Compound, Symmetry, Theory, CBM effective mass [m_e]
cubic ScAlBr6, Fm-3m, r²SCAN, 0.50